Simulation summary

Mn5Fe (#187) by DFT-PBEsol -> mean atomic volume 10.3 Å³/atom
K3TiNb2O9 (P-3m1), neutral O vacancy (next to 2 Nb), 30-atom cell, from the pure elements by DFT-PBEsol -> E_f 0.20 eV
Mg3TlInGa3 (#5) by MACE-MPA-0 (machine-learned potential) -> Mg3In2Ga3–Mg3Tl2Ga3 mixing energy (Immm endmembers as reference) 4.190 meV/atom
monoclinic indium germanate, Ca_{In} center, substituted fraction x = 1/6 by r2SCAN+rVV10 -> M_tot per cell 1 μ_B, largest atomic spin magnetic moment 0.405 μ_B
Pd6AgBi (P4/mmm), neutral Bi interstitial, 32-atom cell by DFT-HSE06 -> near-Fermi-level density of states (DOS, window half-width ≈ 0.4 eV) 0.329 states/eV per atom
AuAl (0001) surface (#193), 7.1 Å thick by DFT-HSE06 -> E_vac − EF 4.62 eV
triiron boride (010) surface (#62), 16.3 Å thick by DFT-HSE06 (remark: doubtful: it includes the strain energy of another functional's geometry) -> surface formation energy 2.41 J/m2
ordered MoSe0.5Te1.5 (#12), two-dimensional crystal, 1 layer thick by r2SCAN+rVV10 -> ΔHf -0.32 eV atom⁻¹
Cu4Ni2SiGeO10 (#8) by M06-SX -> net magnetic moment μ 0.44 μ_B/atom
Ti2Mn3Si (10-10) surface (#194), 8.2 Å thick by DFT-PBEsol -> E_vac − EF 4.39 eV
Ba4P2O (110) surface (#64), 9.7 Å thick by DFT-HSE06 -> VBM depth below vacuum 2.74 eV
ZrSnS3Se (Pmn21), In substituting for Sn, 1 in 4 by r2SCAN+D3(BJ) -> lattice parameter a 3.673 angstrom, b-axis lattice constant 6.559 angstrom, lattice constant c 11.91 angstrom, average distance from the dopant site to its 6 nearest neighbors 2.660 angstrom, relative change in volume per atom -0.623 %